Computed values

Q: What does r2SCAN give for silver metagermanate [P2_12_12_1]?
A: The density is 6.49 g/cm³, the energy above competing phases is 18 meV/atom and the cohesive energy is 3.97 eV/atom.

Q: What does r2SCAN give for a-Ti0.9Al0.1O1.42N0.35 deposited on GaN (remark: a learned potential made the glass)?
A: The insulator density is 3.57 g/cm³ and the insulator's optical permittivity is 5.61.

Q: What does HSE06 with r2SCAN's spin-orbit shift give for monolayer ZrNCl stacked on monolayer MoSi2N4?
A: The calculated lower sheet's gap is 2.40 eV and the calculated upper sheet's gap is 2.88 eV.

Task: estimate the r2SCAN result for La4Al6O15 [C2/c].
Answer: volume 13.5 Å³ per atom